crystal	method	remark	result
interface of AlGaN (Al content 18.75%) with AlGaN (Al content 62.5%), strained to Al0.1875Ga0.8125N (0001)	HSE06 with spin–orbit coupling	this method failed a lab check: barrier for holes	hole barrier from the first layer into the second 0.263 eV
interface of SrZrO3 with La0.5Bi0.5In0.25Lu0.75O3, strained to SrZrO3 (001)	a dielectric-dependent hybrid with spin–orbit coupling	-	hole barrier from the first layer into the second -1.10 eV; computed first layer's gap 5.93 eV; computed second layer's gap 4.02 eV
interface of Hg0.25Cd0.6875Mg0.0625Te with InAlSb (In content 75%), strained to InSb (110)	HSE06 with spin–orbit coupling	-	hole barrier from the first layer into the second -0.502 eV; computed first layer's gap 0.887 eV; computed second layer's gap 0.326 eV
interface of La0.5Y0.5ScO3 with CaHf0.5Ge0.5O3, strained to SrTiO3 (001)	a dielectric-dependent hybrid with spin–orbit coupling	-	hole barrier from the first layer into the second 0.747 eV; computed first layer's gap 6.37 eV; computed second layer's gap 6.90 eV
LaGaO3/La0.5Y0.5Al0.25Sc0.75O3 on SrTiO3(001)	a dielectric-dependent hybrid with spin–orbit coupling	-	hole barrier from the first layer into the second -0.113 eV; computed first layer's gap 5.78 eV; computed second layer's gap 6.43 eV
interface of Al0.75Ga0.25As0.25Sb0.75 with InP, strained to InP (001)	HSE06 with spin–orbit coupling	-	hole barrier from the first layer into the second 0.812 eV; computed first layer's gap 1.21 eV; computed second layer's gap 1.38 eV
interface of GaN with In0.0625Al0.0625Ga0.875N, strained to GaN (10−10)	HSE06 with spin–orbit coupling	this method failed a lab check: barrier for holes	hole barrier from the first layer into the second -0.0347 eV
interface of PbSnO3 with Ba0.5Sr0.5HfO3, strained to Ba0.5Pb0.5SnO3 (001)	a dielectric-dependent hybrid with spin–orbit coupling	-	hole barrier from the first layer into the second 0.809 eV; computed first layer's gap 3.04 eV; computed second layer's gap 5.97 eV
interface of Ge with Zn0.5Cd0.5S0.5Se0.5, strained to GaAs (110)	HSE06 with spin–orbit coupling	-	hole barrier from the first layer into the second 1.62 eV; computed first layer's gap 0.711 eV; computed second layer's gap 2.08 eV
interface of LaScO3 with BaTiO3, strained to CaSnO3 (001)	a dielectric-dependent hybrid with spin–orbit coupling	-	hole barrier from the first layer into the second -0.204 eV; computed first layer's gap 6.21 eV; computed second layer's gap 3.20 eV
interface of In0.3125Al0.125Ga0.5625N with AlGaN (Al content 31.25%), strained to ZnO (10−10)	HSE06 with spin–orbit coupling	this method failed a lab check: barrier for holes	hole barrier from the first layer into the second 0.317 eV
β-Al0.75In0.5Ga0.75O3/β-AlGaO3 on β-Ga2O3(001)	a dielectric-dependent hybrid with spin–orbit coupling	this method failed a lab check: barrier for holes	hole barrier from the first layer into the second 0.241 eV
interface of β-(Al0.625Ga0.375)2O3 with β-Al0.75In0.5Ga0.75O3, strained to β-Ga2O3 (010)	a dielectric-dependent hybrid with spin–orbit coupling	this method failed a lab check: barrier for holes	hole barrier from the first layer into the second -0.104 eV
interface of LaAl0.5In0.5O3 with Sr0.5Pb0.5TiO3, strained to LaAl0.5In0.5O3 (001)	a dielectric-dependent hybrid with spin–orbit coupling	-	hole barrier from the first layer into the second -1.07 eV; computed first layer's gap 6.27 eV; computed second layer's gap 2.60 eV
interface of β-Al0.25In0.25Ga1.5O3 with β-Al0.5In0.25Ga1.25O3, strained to β-Ga2O3 (−201)	a dielectric-dependent hybrid with spin–orbit coupling	this method failed a lab check: barrier for holes	hole barrier from the first layer into the second -0.0289 eV
interface of SrSnO3 with SrHf0.25Sn0.75O3, strained to LaScO3 (001)	a dielectric-dependent hybrid with spin–orbit coupling	-	hole barrier from the first layer into the second -0.0196 eV; computed first layer's gap 4.25 eV; computed second layer's gap 5.29 eV